First-principles data

## amorphous Al2O3 with 7.2 OH per nm², reaction O-H* + Mo(NtBu)2(NMe2)2 → O-Mo(NtBu)2(NMe2)* + HNMe2 (Mo(NtBu)2(NMe2)2 = bis(tert-butylimido)bis(dimethylamido)molybdenum) at a full inhibitor layer of acetylacetone (enol) (bound by Hacac + OH* → C5H7O2* + H2O; 3.6 per nm²), less one molecule per cell,, 1.11 nm² cell, gas at 10 Pa
transition-state theory on r2SCAN+rVV10 results
remark: not checked against measurements; a lower path may exist; one patch of a glass that a learned potential made; the slab has a lower form; with estimated vibrations
decadic logarithm of the reverse reaction rate constant, k in s⁻¹, at 250 °C: 9.2
log10 γ (γ = reaction probability per collision) at 250 °C: -20.2

## clean (0001) facet of Ru, reaction Hf(MeCp)2Me(OMe) → C14H19HfO* + H* (by C-H scission; Hf(MeCp)2Me(OMe) = methoxo(methyl)bis(methylcyclopentadienyl)hafnium) at a full inhibitor layer of trimethoxy(propyl)silane (bound by Si(nPr)(OMe)3 → SiC6H15O3* + ½ H2; 1.9 per nm²), 1.57 nm² cell, gas at 10 Pa
transition-state theory on optB88-vdW//r2SCAN+rVV10 results
remark: not checked against measurements; a product has no bond to the surface, and might desorb; with estimated vibrations
decadic logarithm of the reverse reaction rate constant, k in s⁻¹, at 250 °C: 4.0

## bare TiN(100) surface, reaction MoCl5 → MoCl5* (between the inhibitors) at a full inhibitor layer of aniline (bound by aniline → C6H6N* + ½ H2; 4.5 per nm²), 1.78 nm² cell, gas at 10 Pa
transition-state theory on rev-vdW-DF2//r2SCAN+rVV10 results
remark: not checked against measurements; from a constrained structure, not a true saddle; the top may be a constrained point on the way into the layer; with estimated vibrations
decadic logarithm of the reverse reaction rate constant, k in s⁻¹, at 400 °C: 1.4

## amorphous HfO2 with 6.7 OH per nm², reaction [C5H9O2]* + Hf(NMe2)4 → NMe2* + [C5H9O2]Hf(NMe2)3* (Hf(NMe2)4 = tetrakis(dimethylamido)hafnium) at a full inhibitor layer of pivalic acid (bound by tBuCOOH + OH* → C5H9O2* + H2O; 3.3 per nm²), 1.19 nm² cell, gas at 10 Pa
transition-state theory on r2SCAN+rVV10 results
remark: not checked against measurements; a chelated product may be lower; a higher saddle may lie on the way; a product has no bond to the surface, and might desorb; an unconfirmed saddle; one patch of a glass that a learned potential made; with estimated vibrations
decadic logarithm of the reverse reaction rate constant, k in s⁻¹, at 250 °C: 4.6

## bare C54-TiSi2(001), reaction MoO2(acac)2 → MoO(acac)2* + O* (with further changes of bonds; MoO2(acac)2 = bis(acetylacetonato)dioxomolybdenum), 1.57 nm² cell, gas at 10 Pa
transition-state theory on optB88-vdW//r2SCAN+rVV10 results
remark: r2SCAN+rVV10 missed its lab check on sticking probabilities; a higher saddle may lie on the way; its electronic state is in doubt; other bonds change too; the slab has a lower form
decadic logarithm of the reverse reaction rate constant, k in s⁻¹, at 250 °C: 8.3
log10 γ (γ = reaction probability per collision) at 250 °C: 0.0

## bare W(110), reaction AlCl3 → AlCl2* + Cl* at a full inhibitor layer of (dimethylamino)trimethylsilane (bound by SiMe3(NMe2) → SiC5H14N* + ½ H2; 2.0 per nm²), 1.48 nm² cell, gas at 10 Pa
transition-state theory on r2SCAN+rVV10 results
remark: not checked against measurements; from a constrained structure, not a true saddle; other bonds change too; the inhibitors move aside, over an unknown barrier; the top may be a constrained point on the way into the layer; with estimated vibrations
decadic logarithm of the reverse reaction rate constant, k in s⁻¹, at 250 °C: -4.7

## amorphous SiO₂ with 4.1 OH per 100 Å² of surface, reaction [C4H9O3P]H* + Hf(NMe2)4 → [C4H9O3P]Hf(NMe2)3* + HNMe2 (Hf(NMe2)4 = tetrakis(dimethylamido)hafnium) at a full inhibitor layer of butylphosphonic acid (bound by BuPO3H2 + OH* → PC4H10O3* + H2O; 3.4 per nm²), 1.45 nm² cell, gas at 10 Pa
transition-state theory on r2SCAN+rVV10 results
remark: not checked against measurements; a chelated product may be lower; from a constrained structure, not a true saddle; one patch of a glass that a learned potential made; the slab has a lower form; the top may be a constrained point on the way into the layer; with estimated vibrations
decadic logarithm of the reverse reaction rate constant, k in s⁻¹, at 250 °C: -6.5

## Cu2O(100) with 5.6 bridging OH per nm² (a model of copper's native oxide), reaction [C6H6N]* + HfCl4 → Cl* + [C6H6N]HfCl3 at a full inhibitor layer of aniline (bound by aniline + OH* → C6H6N* + H2O; 4.2 per nm²), 1.43 nm² cell, gas at 10 Pa
transition-state theory on r2SCAN+rVV10 results
remark: not checked against measurements; from a constrained structure, not a true saddle; in the adsorbed product the ligand only bridges to the surface; with estimated vibrations
decadic logarithm of the reverse reaction rate constant, k in s⁻¹, at 250 °C: 8.2

## clean (111) facet of Cu, reaction HfI4 → HfI3* + I* at a full inhibitor layer of ethanol (bound by EtOH → C2H5O* + ½ H2; 4.7 per nm²), 1.48 nm² cell, gas at 10 Pa
transition-state theory on r2SCAN+rVV10 results
remark: not checked against measurements; a product has no bond to the surface, and might desorb; from a constrained structure, not a true saddle; includes a rearrangement of the surface; the inhibitors move aside, over an unknown barrier; with estimated vibrations
decadic logarithm of the reverse reaction rate constant, k in s⁻¹, at 250 °C: 2.1

## NH₂/NH-terminated amorphous Si₃N₄ (4.3 NH₂/nm², 4.3 NH/nm²), reaction N-H* + TiI4 → N-TiI3* + HI, 1.16 nm² cell, gas at 10 Pa
transition-state theory on r2SCAN+rVV10 results
remark: this method missed its lab check on sticking probabilities; its edge-sharing tetrahedra may be unusually reactive; one patch of a glass that a learned potential made; other bonds change too; the adsorbed by-product has given its proton to another atom; the slab has a lower form
decadic logarithm of the reverse reaction rate constant, k in s⁻¹, at 250 °C: 5.0

## hydroxylated monoclinic ZrO2(-111), with 4.5 bridging OH per nm², reaction O-H* + Hf(NMe2)4 → O-Hf(NMe2)3* + HNMe2 (Hf(NMe2)4 = tetrakis(dimethylamido)hafnium) at a full inhibitor layer of aniline (bound by aniline + OH* → C6H6N* + H2O; 2.3 per nm²), less one molecule per cell,, 1.33 nm² cell, gas at 10 Pa
transition-state theory on ωB97M-V//r2SCAN+rVV10 results
remark: not checked against measurements; other bonds change too; with estimated vibrations
decadic logarithm of the reverse reaction rate constant, k in s⁻¹, at 250 °C: 12.6
log10 γ (γ = reaction probability per collision) at 250 °C: 0.0

## amorphous-like RuO₂ layer on Ru(0001) with 3.8 surface OH per nm² (modelling Ru's native oxide), reaction O-H* + RuO4 → O-RuO3(OH)*, 1.57 nm² cell, gas at 10 Pa
transition-state theory on rev-vdW-DF2//r2SCAN+rVV10 results
remark: this method missed its lab check on sticking probabilities; its electronic state is in doubt; one patch of a glass that a learned potential made; other bonds change too
decadic logarithm of the reverse reaction rate constant, k in s⁻¹, at 250 °C: 4.7

## bare Mo(110), reaction HfCl4 → HfCl3* + Cl* at a full inhibitor layer of pyridine (bound by pyridine → C5H4N* + ½ H2; 4.6 per nm²), 1.54 nm² cell, gas at 10 Pa
transition-state theory on r2SCAN+rVV10 results
remark: not checked against measurements; other bonds change too; with estimated vibrations
decadic logarithm of the reverse reaction rate constant, k in s⁻¹, at 250 °C: -0.8

## amorphous Ta2O5 with 4.7 OH per nm², reaction O-H* + Hf(NMe2)4 → O-Hf(NMe2)3* + HNMe2 (Hf(NMe2)4 = tetrakis(dimethylamido)hafnium) at a full inhibitor layer of acetylacetone (enol) (bound by Hacac + OH* → C5H7O2* + H2O; 3.1 per nm²), less one molecule per cell,, 1.27 nm² cell, gas at 10 Pa
transition-state theory on r2SCAN+rVV10 results
remark: not checked against measurements; one patch of a glass that a learned potential made; other bonds change too; the slab has a lower form; with estimated vibrations
decadic logarithm of the reverse reaction rate constant, k in s⁻¹, at 250 °C: 8.1
log10 γ (γ = reaction probability per collision) at 250 °C: 0.0

## Mo native oxide, modeled as a-MoO₃ with 4.1 OH/nm², reaction MoF6 → MoF5* + F* (with one of the surface's OH pulled off it and onto the Mo, so that the unit has no bond to the surface), 1.46 nm² cell, gas at 10 Pa
transition-state theory on optB88-vdW//r2SCAN+rVV10 results
remark: r2SCAN+rVV10 missed its lab check on sticking probabilities; a product has no bond to the surface, and might desorb; from a constrained structure, not a true saddle; one patch of a glass that a learned potential made; with estimated vibrations
decadic logarithm of the reverse reaction rate constant, k in s⁻¹, at 250 °C: 6.0

## bare Co(0001), reaction MoCl5 → MoCl5* (between the inhibitors) at a full inhibitor layer of acetic acid (bound by AcOH → C2H3O2* + ½ H2; 6.8 per nm²), less one molecule per cell,, 1.47 nm² cell, gas at 10 Pa
transition-state theory on optB88-vdW//r2SCAN+rVV10 results
remark: not checked against measurements; from a constrained structure, not a true saddle; other bonds change too; the inhibitors move aside, over an unknown barrier; the top may be a constrained point on the way into the layer; with estimated vibrations
decadic logarithm of the reverse reaction rate constant, k in s⁻¹, at 400 °C: 6.3